AM05 predicts that K₂MnGeF₆ (space group R-3, rhombohedral) (parallel spin configuration) has a theoretical band gap E_g of 2.0 eV.

HSE06@PBE predicts that magnesium cadmium molybdenum oxide (MgCdMo₂O₈) (space group P2, monoclinic) has a theoretical band gap E_g of 4.2 eV.

HSEsol predicts that Zr₅SSe₉ (space group P3m1, trigonal) ((0001) biaxial strain, ε = -3%) has a theoretical band gap E_g of 0.4 eV.

DFT (r2SCAN) gives GaAl₆Sb₄As₃ (space group R3m, rhombohedral) ((0001) biaxial strain, ε = -1.5%) a theoretical band gap E_g of 0.8 eV.

hybrid DFT (HSE06) predicts that Y4SnSbS2 (space group P2/m) (-2.4% biaxial strain in the (010) plane, other dimensions held) has a theoretical band gap E_g of 0.0 eV.

hybrid DFT (HSE06) predicts that La2TaNbO8 (space group P2) (+1.5% shear strain between [100] and [010]) has a theoretical band gap E_g of 5.2 eV.

SCAN gives Pb₂HgO₂Cl₂ (space group C2/m, monoclinic) a theoretical band gap E_g of 2.5 eV.

hybrid DFT (HSE06) predicts that indium aluminum arsenide (In₂AlAs₃) (space group I4/mmm, tetragonal) (keeping the In₂GaAs₃ lattice) has a theoretical band gap E_g of 0.0 eV.